DFT results

At the GGA-PBEsol level, the Σ55 (756)[11-2] symmetric tilt grain boundary in fcc Al (remark: not checked against measurements) shows a W_sep of 1.62 J/m^2. According to RPBE//rev-vdW-DF2, NH2(ads) on Ni(111) (in-plane cell area 0.85 nm²) (remark: not checked against measurements) has an E_form per adsorbate (mean, 9.4 nm⁻², reference states NH3(g), H2(g)) of 0.36 eV. At the RPBE + Boltzmann transport level, YCo2Si2 (I4/mmm, no. 139) (remark: the same calculation in r2SCAN missed its lab check) shows a phonon-limited electrical resistivity along a at 673 K of 48.9 μΩ-cm, a c-axis phonon-limited resistivity at 673 K of 25.7 μΩ-cm and a direction-averaged phonon-limited resistivity at 673 K of 37.6 μΩ-cm. At the LAK on r²SCAN geometries level, an In atom (bonded to 5 O; 2.52 Å from the defect) at interstitial H (charge -1; as a hydroxyl; nearest metals In at 2.5 Å, In at 2.7 Å, Ga at 2.9 Å, In at 3.0 Å and Ga at 3.0 Å) in low-density a-InGaZnO4 (ρ = 5.53 g/cm³) (remark: such values missed their lab check, which had only other elements; a learned potential made the glass; it may ionize in a larger cell; metals trap two of the electrons, and in HSE06 such forms are almost never as stable as charge +1; the sign means little, as η is near 1) shows a ¹¹⁵In C_Q of -216 MHz. According to rev-vdW-DF2//r²SCAN+rVV10, the reaction Ru(dmbd)(CO)3 → Ru(dmbd)(CO)2* + CO* (Ru(dmbd)(CO)3 = tricarbonyl(2,3-dimethylbutadiene)ruthenium) at a full inhibitor layer of acetic acid (bound by AcOH → C2H3O2* + ½ H2; 7.6 per nm²) on bare Ru(0001) (1.57 nm² cell) (remark: not checked against measurements; a surface atom is drawn up, over an unknown barrier; other bonds change too; the inhibitors move aside, over an unknown barrier; the top may be a constrained point on the way into the layer) has a transition-state energy referenced to the reactants at infinite separation of 5.04 eV. According to r²SCAN+rVV10//rev-vdW-DF2, Al(CH3)3 on Al/Sc-terminated Al3Sc(111) with preadsorbed acac (2.5 nm⁻²) (2.03 nm² cell, acac: acetylacetonate) (remark: the same calculation in rev-vdW-DF2 missed its lab check on clean surfaces; the layer rearranges into a higher form than its reference, and a lower one may exist; the clean surface's cell may differ in width) has a change in adsorption energy relative to the clean surface (positive = weaker binding) of 0.26 eV. At the r²SCAN+rVV10 level, Si(NCO)4 adsorbed on amorphous SiO2 surface with an OH density of 4.1 nm⁻² (A = 1.45 nm² per cell) (remark: one patch of a glass that a learned potential made; the reference surface relaxed to a lower form; the slab has a lower form) shows a shortest O–H distance between the molecule and the surface (O in the molecule, H in the surface) of 1.94 Å and a net Bader charge on the adsorbed molecule of 0.00 e. At the RPBE//r²SCAN+rVV10 level, the reaction Co(acac)* → Co(acac)(g) at the added Co atom (originally bonded to 3 Co) on Co(0001) with an adatom (1.31 nm² cell) (remark: not checked against measurements; a state may be metastable) shows a desorption energy of the etching product of 2.37 eV. According to PBE0-D3(BJ)//ωB97X-D3(BJ), the gas-phase dissociative electron attachment e⁻ + ZnMe(GeH3) → ZnMe⁻ + GeH3 (remark: not checked against measurements) has a thermochemical reaction threshold ΔE(0 K) of 2.10 eV. According to r²SCAN, the F_O defect in cubic yttrium oxide (Ia-3, no. 206) (lowest-energy configuration for each charge state) (remark: not checked against measurements) has a lowest eigenvalue of the elastic dipole tensor in charge state +1, with the Fermi level at the VBM (positive for lattice expansion) of 0.1 eV, an intermediate principal value of the elastic dipole tensor (positive = expansive) for charge state +1, Fermi level at the VBM of 1.2 eV and a most positive principal value of the elastic dipole tensor for charge state +1, Fermi level pinned at the VBM (positive for an expansive defect) of 1.4 eV. At the r²SCAN+rVV10 level, cubic zinc-blende Ga0.75Sc0.25N with 2.08% of the cations substituted by Y (fully relaxed, single Ga35Sc12YN48 SQS) (remark: not checked against measurements) shows a total energy relative to the wurtzite structure of 58.6 meV per formula unit. According to ωB97M-V//r²SCAN+rVV10, adsorption structure of O2 on bare, non-hydroxylated m-HfO2(001) (undissociated, 0.95 molecules/nm²) (remark: not checked against measurements; the surface is metastable, as it has a lower form) has an energy of adsorption, negative when adsorption is favorable of -0.41 eV. According to RPBE on rescaled rev-vdW-DF2 geometries, Mo/Si-terminated tetragonal MoSi2(110) with one Si atom 2.3 Å below the surface replaced by Cu (remark: the same calculation in rev-vdW-DF2 missed its lab check on pure metals; reference state: run without spin, though it may be magnetic) has an energy of the impurity at this site relative to the same kind of site 4.5 Å deep (negative means more stable here) of 0.00 eV. At the GGA-PBEsol level, the band of the Al-F stretch of F bonded to Al (mixed with the motion of the slab's own bonds; the higher in wavenumber of 2 such; one mode per cell) on fluorinated α-Al2O3(1-102), with 8.2 terminal F and 8.2 bridging F per nm² (in-plane cell area of 1.2 nm²) (remark: not checked against measurements; rough, from few k-points) shows a per-cell infrared absorption intensity summed over x and y in the surface plane of 4.6 km/mol. According to scalar-relativistic CCSD(T), a free pair of neutral sulfur and scandium atoms (lowest-energy electronic solution found, vs. two non-interacting atoms) (remark: not checked against measurements) has a pair interaction energy at an interatomic distance of 1 Å of 75.92 eV, a pair interaction energy at an interatomic distance of 1.2 Å of 31.54 eV, a pair interaction energy at an interatomic distance of 1.3 Å of 20.22 eV, a pair interaction energy at an interatomic distance of 1.5 Å of 6.393 eV, a pair interaction energy at an interatomic distance of 1.6 Å of 2.257 eV and a pair interaction energy at an interatomic distance of 1.8 Å of -2.483 eV. At the TASK on r²SCAN geometries level, Ge-doped GaAs (F-43m, 6.9×10²⁰ cm⁻³, 3.12% of Ga sites substituted) (without spin-orbit coupling, periodic arrangement of neutral dopant atoms, undoped bulk r2SCAN cell dimensions) (remark: not checked against measurements; its carriers are neither clearly free nor bound) shows a L-valley energy relative to the conduction band minimum in the undoped host of 0.337 eV. At the r²SCAN level, an In atom (with a share of the trapped electrons; neighbours O at 2.04, 2.42 and 2.43 Å; H at 2.35 Å; nearest metal In at 2.82 Å; 2.22 Å from the defect) at an O vacancy holding one H (charge -1; as H on metal; the missing O was bonded to 1 In and 3 Zn; nearest metals Zn at 1.8 Å, Zn at 2.1 Å, In at 2.2 Å, Zn at 2.4 Å and Zn at 3.3 Å) in non-crystalline In-Zn oxide of metal composition In:Zn = 1:1 (remark: such values missed their lab check, which had only other elements; a learned potential made the glass; it may ionize in a larger cell; metals trap two of the electrons, and in HSE06 such forms are almost never as stable as charge +1) shows a ¹¹⁵In C_Q of -520 MHz and a quadrupolar asymmetry of 0.46. According to r²SCAN, Cu on Si's site in zinc-blende SiGe (F-43m) (an ordered alloy, in its lowest form at each charge) (remark: the spin is unsure; not checked against measurements) has a V_rel (q = 0) of -1.4 Å³, a minimum dE_f/dε over defect orientations for biaxial tensile strain in the (001) plane, charge state 0 of -9 meV/%, a max. slope of formation energy vs. (001) biaxial tensile strain across orientational variants of the defect, charge 0 of 46 meV/%, a strain derivative of the defect formation energy for uniaxial stress along [110] (tensile strain positive), charge state 0, minimum over defect orientations of -10 meV/% and a rate of change of the formation energy with uniaxial-stress tensile strain along [110], q = 0, highest value over orientations of 37 meV/%. At the r²SCAN level, a Ga atom (bonded to 4 O; 2.90 Å from the defect) at an O vacancy (charge +2; the missing O was bonded to 2 In and 1 Zn; nearest metals In at 2.3 Å, In at 2.6 Å, Zn at 2.8 Å, Ga at 2.9 Å and Ga at 3.4 Å) in amorphous 3:2:1 indium-gallium-zinc oxide (remark: not checked against measurements; a learned potential made the glass; without the cell's charged background, about 0.2 eV higher per unit of positive charge; with the core hole its sign may differ) shows an initial-state contribution to the Ga 1s binding energy shift from the average over Ga atoms in the defect-free film of 0.22 eV and an initial-state contribution to the Ga 1s binding energy shift, referenced to the same atom with no defect present of 0.06 eV. At the r²SCAN+rVV10 level, the reaction Si-CH3 + NH3 → Si-NH2 + CH4 of one molecule with one Si-CH3 bond in carbon-doped oxide (SiCOH) with one CH3 per Si (amorphous Si22C22O33H66 model) (for one 1.84 Å Si–C bond selected for low transition-state energy, attacked Si coordinated by 3 O and 1 C, leaving C by 3 H and 1 Si, at 110°, 111° and 113° to the breaking bond) (remark: barely checked against measurements; the glass is a bond-switching model; probably about 0.2 eV too low, to judge by coupled cluster on molecules) shows a reaction barrier measured from the free molecule and the empty glass of 1.93 eV and an activation energy relative to the molecule's lowest-energy state next to the bond of 2.09 eV. At the HSE level, V_O + N near the interface of a-HfO2 on a-InGa3Zn2O8 (at a depth of 1.0 Å in amorphous HfO2 from interface 1) (remark: one site in one model; this method missed its lab check) shows an A_iso(14N) of the atom with the highest spin population, q = 0 of 20.7 MHz. At the GGA-PBEsol level, 1L-SnS (SnS-type) (at +4% strain along the zigzag axis with the other axis held, in a form with the polar displacement turned along the zigzag axis, on the polar form's lattice) (remark: not checked against measurements; the polar form is unstable) shows a total energy with respect to the polar structure of -16.64 meV per 4-atom cell. At the LAK level, Td-niobium iridium tetratelluride (r²SCAN geometry, a < b < c setting) (remark: without dispersion, so weakly bound layers or chains may lie too far apart; its Fermi surface is small, so slight doping could change this greatly) shows an areal ballistic conductance for transport normal to the (001) plane of 0.0230 ×10¹⁵ S/m², an areal ballistic conductance for transport normal to the (100) plane of 0.0593 ×10¹⁵ S/m², an areal ballistic conductance for transport normal to the (010) plane of 0.0144 ×10¹⁵ S/m², an areal ballistic conductance for transport normal to the (110) plane of 0.0569 ×10¹⁵ S/m², an areal ballistic conductance for transport normal to the (101) plane of 0.0582 ×10¹⁵ S/m² and an areal ballistic conductance for transport normal to the (011) plane of 0.0196 ×10¹⁵ S/m². According to r²SCAN+rVV10 with HSE06 band edges, the O_P defect in In4AsP3 (P-43m, no. 215) (ordered alloy) (remark: a charge may not be stable; this method missed its lab check) has a (+/0) thermodynamic transition level above the valence band edge of 0.94 eV, a (+/0) thermodynamic transition level below the conduction band edge of 0.21 eV, a (0/−) thermodynamic transition level above the valence band edge of 1.07 eV and a (0/−) thermodynamic transition level below the conduction band edge of 0.08 eV. According to r²SCAN on HSE06 geometries, a vanadium substitutional in Si (silicon) (charge -1, spin 1, about Td symmetry, nucleus: V with 4 Si at 2.44 to 2.45 Å, part of the defect and with the most spin) (remark: transition-metal guests' couplings missed their lab check; the orbital term is left out, and may be large) has an isotropic part of the ⁵¹V A tensor of 52.0 MHz and an A_dip(⁵¹V) (A_∥ = A_iso + 2A_dip) of 0.00 MHz. According to rev-vdW-DF2, the reaction Ta((CH3)3CN)(N(CH3)2)(NH)* → Ta((CH3)3CN)(HN(CH3)2)N* on N-terminated ε-TaN(10-11) (remark: this method missed its lab check) has a forward barrier E_a,fwd, referenced to the adsorbed reactant of 1.51 eV. According to scalar-relativistic r²SCAN, a free pair of neutral rubidium and tellurium atoms (lowest-lying electronic state obtained) has a highest occupied orbital eigenvalue ε_H at 1.3 Å of -2.85 eV, a highest occupied orbital eigenvalue ε_H at 1.4 Å of -2.84 eV, a highest occupied orbital eigenvalue ε_H at 1.5 Å of -2.82 eV, a highest occupied orbital eigenvalue ε_H at 1.6 Å of -2.82 eV, a highest occupied orbital eigenvalue ε_H at 1.8 Å of -2.85 eV and a highest occupied orbital eigenvalue ε_H at 2 Å of -3.24 eV. According to LDA + Kubo-Greenwood on PBEsol geometries, randomly located hydrogen interstitial defects (H_i) in WSi2 (tungsten disilicide) (I4/mmm, no. 139) (5.8 defects per 100 lattice sites, static lattice, directionally averaged) (remark: not checked against measurements; the extrapolation to zero broadening is over 20% unsure; the host has few or slow carriers, so it may be off severalfold; functionals differ widely on it) has a residual resistivity ρ_0 of 10.2 μΩ-cm and a residual electrical resistivity normalized by defect concentration of 1.8 μΩ cm per % of sites. At the r²SCAN level, an O atom (bonded to 3 In and 1 Zn; 2.55 Å from the defect) at interstitial H (charge -1; as a hydroxyl; nearest metals Zn at 2.4 Å, Zn at 2.4 Å, Zn at 2.5 Å, In at 2.8 Å and In at 2.9 Å) in amorphous In-Ga-Zn oxide (In:Ga:Zn = 3:1:2) (remark: such values missed their lab check; a learned potential made the glass; metals trap two of the electrons, and in HSE06 such forms are almost never as stable as charge +1; the sign means little, as η is near 1) shows a NQCC C_Q for ¹⁷O of 1.32 MHz and a quadrupolar asymmetry of 0.96. According to transition-state theory on optB88-vdW//r²SCAN+rVV10, the reaction Ru(EtCp)2 → C14H17Ru* + H* (by C-H scission; Ru(EtCp)2 = bis(ethylcyclopentadienyl)ruthenium) at a full inhibitor layer of butanethiol (bound by BuSH → C4H9S* + ½ H2; 5.9 per nm²) on clean Mo(110) (10 Pa gas pressure, 1.54 nm² cell) (remark: not checked against measurements; from a constrained structure, not a true saddle; the final products' energy is unknown; the inhibitors move aside, over an unknown barrier; with estimated vibrations) has a base-10 logarithm of the per-site net rate in s⁻¹ at 150 °C, assuming no competing reactions of -49.0, a base-10 logarithm of the per-site net rate in s⁻¹ at 250 °C, assuming no competing reactions of -39.9 and a base-10 logarithm of the per-site net rate in s⁻¹ at 350 °C, assuming no competing reactions of -33.7. At the RPBE//rev-vdW-DF2 level, the reaction HCOOH* + Cl* → HCOO* + HCl* on Rh(211) (remark: freeing the products takes more than this barrier; a reactant or product has no intact minimum) shows an E_act vs. separately adsorbed reactants of 1.00 eV. According to r²SCAN+rVV10 on r²SCAN geometries, one impact of a neutral 8 eV He atom on clean W(100) (incident along the normal, on a line that passes 1.16 Å from W at the top and 1.63 Å from W at the top, slab at 0 K, at the moment of the greatest force on the projectile) (remark: not checked against measurements; one trajectory, not a mean) has an E_pot − E_pot(slab at rest, projectile at ∞) of 6.87 eV.